First-principles data

compound	symmetry	case	method	remark	result
RuSi	Pm-3m	Pt migration by the vacancy mechanism, on Si's site, paired with a vacancy of Si, rich limits set by the pure elements or spontaneous vacancies, ignoring other compounds	PBEsol on r2SCAN geometries	the same calculation in r2SCAN missed its lab check; an upper bound; diffusion in real samples may be far faster	Ru-rich activation energy for diffusion via equilibrium vacancies 2.67 eV; Si-rich activation energy for diffusion via equilibrium vacancies 3.59 eV
Al₂O₃ (amorphous, clean surface)	-	etch step *AlCl + HCl(g) → *AlCl-Cl + H (on 1 Cl) (HCl splitting its H-Cl bond; once the site has reacted with 1 HCl), at a site with one Al that starts bonded to O at 1.71, O at 1.79, O at 1.82 and Cl at 2.11 Å, 1.11 nm² cell	r2SCAN+rVV10	one patch of a glass that a learned potential made; charges from the smooth valence density	total QTAIM charge of the gas-derived atoms at the transition state -0.11 e
OH-terminated amorphous SiO₂ (4.1 OH nm⁻²)	-	reaction O-H* + SiMe2Cl2 → O-SiMe2Cl* + HCl (first ligand exchange), 1.45 nm² cell	HSE06-D3(BJ)//r2SCAN+rVV10 with a CCSD(T) cluster correction	not checked against measurements; one patch of a glass that a learned potential made	adsorption energy prior to reaction (negative values indicate binding) -0.89 eV; overall reaction energy ΔE (isolated reactants → isolated products) -0.47 eV; reaction energy ΔE from non-interacting reactants to adsorbed products, desorption not included -0.72 eV; gaseous product desorption energy 0.25 eV
ordered Hf₀.₅Zr₀.₅O₂	No. 7	Al_Hf–Ga_Hf pair, polar orthorhombic phase, Hf and Zr in alternate (001) planes, charge -1, spin 1/2, about C1 symmetry, nucleus: O with 1 Al at 1.85 Å and 1 Zr at 2.22 Å, with the most spin	HSE06	this charge is never the stable one	isotropic hyperfine interaction with the oxygen-17 nucleus -48.2 MHz; axial component of the ¹⁷O hyperfine tensor, (A∥ − A_iso)/2 -113 MHz; ¹⁷O quadrupolar coupling constant C_Q -12.0 MHz; EFG asymmetry parameter η 0.50; N↑ − N↓ in the atom's Voronoi cell 0.727 electrons; s-orbital spin population in the atom's PAW sphere 0.011 electrons
In-Ga-Zn oxide (amorphous, 4:1:1 metal atomic ratio)	-	O atom (neighbours Ga at 1.86 Å (which has 4 O), Zn at 1.96 Å (4 O), In at 2.07 Å (5 O)), defect-free, quenched sample 7, 1 eV broadening, energy scale calibrated to ZnO's measured peak	r2SCAN with a full core hole	such values missed their lab check; a learned potential made the glass	rising-edge energy at 0.25 Mb in the O K-edge absorption spectrum 531.97 eV; absorption-weighted mean photon energy ⟨E⟩ at the O K edge from 528 to 548 eV 538.68 eV; O K-edge XANES peak energy (peak 1 of 3) 534.6 eV; O K-edge NEXAFS peak energy (2nd peak out of 3) 536.4 eV; O K-edge XAS peak energy E_peak (3rd of 3) 544.6 eV
GaN(0001), with three F for every four top Ga atoms	-	reaction Ga* + F* + SiBr4(g) → GaBr* + SiFBr3(g) at a top Ga atom (originally bonded to 3 N and 3 F), 1.40 nm² cell	HSE06-D3(BJ)//r2SCAN+rVV10	not checked against measurements; the polar slab has an unscreened field	ligand-uptake reaction energy -1.35 eV
Si	-	S_Si–Hᵢ pair, charge 0, spin 1/2, about C3v symmetry, nucleus: Si with 4 Si at 2.35 to 2.36 Å, 3.86 Å from the atom with the most spin, mean of 3 alike	r2SCAN on HSE06 geometries	the cell is far too small for this state	N↑ − N↓ in the atom's Voronoi cell 0.009 electrons
CoSi₂	No. 225	randomly placed Al atoms on Si sites, 5.8 per 100 lattice sites, or 9% of the Si sites	PBEsol	-	calculated density 5.03 g/cm3; ΔV/V_0 vs. the defect-free crystal with equal site count (uncertainty ≥ 0.5 percentage points) 1.2 %